intermetallic IrAl (Pm-3m), randomly distributed Ti_Al substitutional defects, 24% of Al sites, equivalent to 11.8 per 100 total lattice sites | DFT-PBEsol (remark: a cell changed shape, which a film might not allow) | atomic RMSD from ideal lattice sites 0.05 angstrom | maximum principal strain of any cell against the equal-volume ideal crystal, uncertainty up to 2 percentage points 6.6 %
NH3* → NH2* + H* on acac-precovered Mo(110) (2.3 acac/nm²), 1.75 nm² cell, acac: acetylacetonate | rev-vdW-DF2 (remark: this method missed its lab check on clean surfaces' barriers; the layer has a lower arrangement that the search missed; the clean surface's cell may differ in width) | ΔE_TS relative to the clean surface (gas-phase reference for both) 0.11 eV
o-hafnium oxide (Pca21), substitutional N impurity at the O site complexed with a substitutional F impurity at the O site, charge +1, spin 1/2, on the O site with 3 Hf at a mean 2.10 Å and the O site with 3 Hf at a mean 2.10 Å, about C1 symmetry, nucleus: O with 4 Hf at 2.12 to 2.24 Å, 2.79 Å from the atom with the most spin | PBEsol on HSE06 geometries (remark: the electron may be partly the host's own) | ¹⁷O isotropic hyperfine coupling constant -7.37 MHz | anisotropic part b of the ¹⁷O hyperfine interaction (A∥ = a_iso + 2b) -4.56 MHz | quadrupolar coupling constant χ of oxygen-17 -1.54 MHz | Voronoi spin population of the atom 0.028 electrons
single gold adatom on copper (100) subjected to 1.5% in-plane biaxial compression | r2SCAN+rVV10 | shortest distance to an Cu atom at the most stable adsorption site 2.54 angstrom | adsorption height at the most stable site, measured from the clean surface's topmost atom 1.84 angstrom | QTAIM (Bader) charge at the minimum-energy site -0.39 e | abs(m_s) of the adatom from Hirshfeld partitioning, lowest-energy adsorption site 0.00 Bohr magnetons
(0001) face of wurtzite-structure ZnO after hydroxylation, carrying 5.6 OH bridges per nm², surface Zn atom (bonded to 3 O, and to N of the adsorbate; 1.2 Å below the adsorbate-free surface's top heavy atom) beside the adsorbed product of the step O-SnMe(NMe2)2* + H2O → O-SnMe(NMe2)(OH)* + HNMe2 (earlier: SnMe(NMe2)3 binds at O-H and loses NMe2 as HNMe2), surface coverage 0.92 nm⁻² | r2SCAN ΔSCF on r2SCAN+rVV10 geometries (remark: its lab check passed, but had no case like this; the slab has an unscreened polarization field; the slab's own field lowers the top's lines by roughly 0.2 eV against the substrate's; its calibration, in a metal, may not carry over; the product may have lower forms) | Zn 2p3/2 core-level binding energy (CLBE, from the surface's pre-adsorption vacuum level, aligned to one measured peak) 1024.32 eV
SiO2/Si(110) interface with a nearby oxygen vacancy, 2.6 Å into a-SiO2 from interface 2, 2 Si neighbors, E_F = E_VBM(Si), O2 molecule reference | HISS (remark: one site in one model; the carrier is trapped on other atoms nearby; its rebonding leaves an atom further out short of a bond; not checked against measurements) | defect formation energy in charge state +1 6.23 eV
aqueous-phase rupture of the Si–O linkage by H3PO4 in tin silicate modeled as the cluster Si(OH)3-OSn(OH)3, plus 3 explicit H2O, etchant conc. 1 M, proceeding associatively | r2SCAN-D4/SMD//B3LYP-D4 (remark: this method missed its lab check; includes the metal's uptake of water; the metal may hold too few waters; forms with a further bridge, which can be much lower, were left out) | reactant-complex free energy at 25 °C, referenced to the free reactants -59.3 kJ/mol | ΔG for forming the first intermediate, an adduct, from the separate reactants at 25 °C -29.3 kJ/mol | Int3 adduct free energy vs. free reactants (25 °C) -16.3 kJ/mol
Mg and Si co-doped wurtzite GaN (8.33% and 8.33% of cation sites, respectively), (0001) film with ε_xx = ε_yy = 0% in the film plane, one Ga40Mg4Si4N48 SQS supercell, all dipoles reversed together via the layered hexagonal structure | DFT (LDA) (remark: not checked against measurements) | polarization reversal barrier 537.8 meV per formula unit | E_reversed − E_initial (dopants fixed in place) 2.1 meV per formula unit | ferroelectric polarization P_s along c, half of the total reversal 2P_s 137.2 μC/cm²
InAlP2 (P-4m2) with 6.25% of the P sites occupied by Ge (1.4×10²¹ cm⁻³), periodically doped ordered alloy, neutral impurities, r2SCAN cell parameters from before doping, excluding SOC | HSE06 on r2SCAN geometries (remark: not checked against measurements; its carriers are neither clearly free nor bound; the valence band edge is ill-defined) | calculated average minority-spin in-gap impurity band energy relative to the VBM 0.56 eV | calculated bottom of the dopant-induced minority-spin band in the bandgap, referenced to the top of the valence band 0.42 eV | calculated upper edge of the minority-spin impurity band in the gap, measured from the valence band maximum 0.93 eV | filling fraction of the minority-spin dopant-induced band in the bandgap 0.0 % | weight of the minority-spin in-gap impurity states on the Ge site 26 % | percentage of the dopant-induced minority-spin band in the gap residing on the atoms next to germanium 27 %
P* on Al/Cu-terminated η2-CuAl(001) (b < c < a), periodic surface cell of 1.23 square nanometres | rev-vdW-DF2 | electron work function at a surface coverage of 0.8 nm⁻² 4.29 eV | average Bader charge per adsorbate at a coverage of 0.8 nm⁻² -1.47 e | electron work function at a surface coverage of 2.4 nm⁻² 4.57 eV | average Bader charge per adsorbate at a coverage of 2.4 nm⁻² -1.45 e | electron work function at a surface coverage of 4.1 nm⁻² 4.93 eV | average Bader charge per adsorbate at a coverage of 4.1 nm⁻² -1.41 e
amorphous indium gallium oxide with an atomic In:Ga ratio of 2:1, In atom (bonded to 5 O; to 4 O without the defect; 3.97 Å from the defect) at an O vacancy with one H 4.4 Å away (charge +1; as H on metal; the missing O was bonded to 1 In and 2 Ga; the metals nearest to the vacant site are Ga at 2.1 Å, Ga at 2.5 Å, In at 2.7 Å, In at 3.1 Å and Ga at 3.2 Å) | DFT-r2SCAN (remark: not checked against measurements; a learned potential made the glass; without the cell's charged background, about 0.2 eV higher per unit of positive charge; with the core hole its sign may differ) | initial-state In 1s core-level shift (CLS) from the mean In binding energy in the defect-free film 0.21 eV | initial-state indium 1s core-electron binding energy minus that of the same atom without the defect 0.13 eV
Si2H6 on ruthenium(0001) with a Me-amd precoverage of 3.1 per nm², 1.59 nm² cell, Me-amd: N,N'-dimethylacetamidinate | r2SCAN+rVV10//rev-vdW-DF2 (remark: the same calculation in rev-vdW-DF2 missed its lab check on clean surfaces; an adsorbed state may be short-lived; only a state on top of the layer, and a chemisorbed one may have been missed; it may split as it lands) | chemisorption or physisorption energy (negative if bound) -0.37 eV